Calculated properties

With r2SCAN, we obtain for ZrPt9In2 (P4/mmm) a colour CIELAB (L*) of 84, a colour CIELAB (a*) of -1, a colour CIELAB (b*) of 0.00 and a colour CIELAB (C*) of 1. With r2SCAN, we obtain for BaCa2Ga2Ge2 (Immm) a colour CIELAB (L*) of 71, a colour CIELAB (a*) of -1, a colour CIELAB (b*) of -3 and a colour CIELAB (C*) of 3. Calculations on LiY3Rh2 (P-3m1) with r2SCAN yield a colour CIELAB (L*) of 74, a colour CIELAB (a*) of 4, a colour CIELAB (b*) of 10 and a colour CIELAB (C*) of 11. Calculations on LaRuSn2 (P21/m) with r2SCAN yield a colour CIELAB (L*) of 74, a colour CIELAB (a*) of -2, a colour CIELAB (b*) of 4 and a colour CIELAB (C*) of 5. With r2SCAN, we obtain for CaCu9Zn2 (I4_1/amd) a colour CIELAB (L*) of 88, a colour CIELAB (a*) of 6, a colour CIELAB (b*) of 10 and a colour CIELAB (C*) of 11. With r2SCAN, we obtain for SrPd2Sb (R-3m) a colour CIELAB (L*) of 78, a colour CIELAB (a*) of -5, a colour CIELAB (b*) of 31 and a colour CIELAB (C*) of 31. Calculations on CaCu2In2 (C2/m) with r2SCAN yield a colour CIELAB (L*) of 79, a colour CIELAB (a*) of 6, a colour CIELAB (b*) of 3 and a colour CIELAB (C*) of 7. Calculations on La2YHfAs4 (P2/m) with r²SCAN+rVV10 yield a colour CIELAB (L*) of 68, a colour CIELAB (a*) of -1, a colour CIELAB (b*) of 0.00 and a colour CIELAB (C*) of 1. Calculations on Ba2Pd5P4 (Fmmm) with r2SCAN yield a colour CIELAB (L*) of 72, a colour CIELAB (a*) of -3, a colour CIELAB (b*) of 8 and a colour CIELAB (C*) of 9. Calculations on CuAuSe2 (C2/m) with r²SCAN+rVV10 yield a colour CIELAB (L*) of 79, a colour CIELAB (a*) of -4, a colour CIELAB (b*) of 7 and a colour CIELAB (C*) of 8. Calculations on NaPtPb2 (Cmcm) with r2SCAN yield a colour CIELAB (L*) of 77, a colour CIELAB (a*) of 1, a colour CIELAB (b*) of 2 and a colour CIELAB (C*) of 2. Calculations on Sc6Ge2SiS3 (C2/m) with r2SCAN yield a colour CIELAB (L*) of 72, a colour CIELAB (a*) of -2, a colour CIELAB (b*) of 5 and a colour CIELAB (C*) of 6. Calculations on ScHf3Ni12 (P4/mmm) with r2SCAN yield a colour CIELAB (L*) of 83, a colour CIELAB (a*) of -1, a colour CIELAB (b*) of 4 and a colour CIELAB (C*) of 4. Calculations on NiP4 (C2/m) with r2SCAN yield a colour CIELAB (L*) of 72, a colour CIELAB (a*) of 1, a colour CIELAB (b*) of 5 and a colour CIELAB (C*) of 5. Calculations on MgMn4S8 (F-43m) with r2SCAN yield a colour CIELAB (L*) of 62, a colour CIELAB (a*) of 1, a colour CIELAB (b*) of -5 and a colour CIELAB (C*) of 5. Calculations on CaMgAu5 (I-4m2) with r2SCAN yield a colour CIELAB (L*) of 87, a colour CIELAB (a*) of -4, a colour CIELAB (b*) of 13 and a colour CIELAB (C*) of 14. With r2SCAN, we obtain for Sc4Pd2CuAl (R-3m) a colour CIELAB (L*) of 68, a colour CIELAB (a*) of 4, a colour CIELAB (b*) of 5 and a colour CIELAB (C*) of 7. Calculations on CuIr5S8 (F-43m) with r2SCAN yield a colour CIELAB (L*) of 65, a colour CIELAB (a*) of 3, a colour CIELAB (b*) of -7 and a colour CIELAB (C*) of 8. With r2SCAN, we obtain for Ca2IrZn3Ga4 (P-4m2) a colour CIELAB (L*) of 83, a colour CIELAB (a*) of 2, a colour CIELAB (b*) of 9 and a colour CIELAB (C*) of 9. Calculations on Li4EuN2 (I41/amd) with r2SCAN yield a colour CIELAB (L*) of 50, a colour CIELAB (a*) of 5, a colour CIELAB (b*) of -7 and a colour CIELAB (C*) of 9. With r2SCAN, we obtain for Y3P2S (P-3m1) a colour CIELAB (L*) of 56, a colour CIELAB (a*) of -2, a colour CIELAB (b*) of -7 and a colour CIELAB (C*) of 7. Calculations on Pd7InP2Te2 (I4/mmm) with r2SCAN yield a colour CIELAB (L*) of 86, a colour CIELAB (a*) of -2, a colour CIELAB (b*) of 4 and a colour CIELAB (C*) of 5. Calculations on Ra2SrN2 (P-3m1) with r²SCAN+rVV10 yield a colour CIELAB (L*) of 59, a colour CIELAB (a*) of 17, a colour CIELAB (b*) of -7 and a colour CIELAB (C*) of 18. With r²SCAN+U, we obtain for MnCr2VO8 (Cmmm) a colour CIELAB (L*) of 56, a colour CIELAB (a*) of 7, a colour CIELAB (b*) of -11 and a colour CIELAB (C*) of 13. With r2SCAN, we obtain for VRh5 (Cmmm) a colour CIELAB (L*) of 90, a colour CIELAB (a*) of 0.00, a colour CIELAB (b*) of 0.00 and a colour CIELAB (C*) of 0.00. Calculations on WMo2 (C2/m) with r2SCAN yield a colour CIELAB (L*) of 80, a colour CIELAB (a*) of 1, a colour CIELAB (b*) of -1 and a colour CIELAB (C*) of 1. With r2SCAN, we obtain for Sc2ZrNbN4 (P2/m) a colour CIELAB (L*) of 83, a colour CIELAB (a*) of -1, a colour CIELAB (b*) of 47 and a colour CIELAB (C*) of 47. Calculations on HoGa3 (Pm-3m) with r2SCAN yield a colour CIELAB (L*) of 87, a colour CIELAB (a*) of -2, a colour CIELAB (b*) of -1 and a colour CIELAB (C*) of 2. With r2SCAN, we obtain for Sr2LaNi4Ga2 (C2/m) a colour CIELAB (L*) of 78, a colour CIELAB (a*) of 1, a colour CIELAB (b*) of 1 and a colour CIELAB (C*) of 2. Calculations on Sr3Rh3Sn (Cmcm) with r2SCAN yield a colour CIELAB (L*) of 77, a colour CIELAB (a*) of 0.00, a colour CIELAB (b*) of 7 and a colour CIELAB (C*) of 7. Calculations on Pt2Cu3Au (P4/mmm) with r2SCAN yield a colour CIELAB (L*) of 81, a colour CIELAB (a*) of 4, a colour CIELAB (b*) of 3 and a colour CIELAB (C*) of 5. Calculations on CaPd3Cu8 (P3m1) with r2SCAN yield a colour CIELAB (L*) of 83, a colour CIELAB (a*) of 0.00, a colour CIELAB (b*) of 4 and a colour CIELAB (C*) of 4.